Calculated properties

Q: What does DFT-PBEsol give for LuScNi₂Sb₂ [R3m] (remark: without LO-TO splitting)?
A: The maximum zone-center phonon frequency (no LO-TO splitting) is 250 cm-1.

Task: estimate the DFT-PBEsol result for FeNiGe₂ [Pmn2₁] (remark: without LO-TO splitting).
Answer: maximum zone-center phonon frequency (no LO-TO splitting) 316 cm-1

Task: estimate the PET-MAD-S 1.6 (machine-learned potential) result for CuInSSe [P3m1] (remark: without LO-TO splitting).
Answer: maximum zone-center phonon frequency (no LO-TO splitting) 271 cm-1

Task: estimate the PET-OMat-S (machine-learned potential) result for FeCo₂Ni [I4̄m2] (remark: without LO-TO splitting).
Answer: maximum zone-center phonon frequency (no LO-TO splitting) 271 cm-1

Task: estimate the DFT-PBE result for TiNb3C2N2 [P-6m2] (remark: without LO-TO splitting).
Answer: maximum zone-center phonon frequency (no LO-TO splitting) 712 cm-1

Q: What does PET-MAD-S 1.6 (machine-learned potential) give for HfZrTiN₃ [Imm2] (remark: without LO-TO splitting)?
A: The maximum zone-center phonon frequency (no LO-TO splitting) is 549 cm-1.

Task: estimate the DFT-PBEsol result for Ga2AlPAs2 [Imm2] (remark: without LO-TO splitting).
Answer: maximum zone-center phonon frequency (no LO-TO splitting) 417 cm-1

Task: estimate the DFT-PBEsol result for TiVO₄ [P4̄2₁m] (remark: without LO-TO splitting).
Answer: maximum zone-center phonon frequency (no LO-TO splitting) 737 cm-1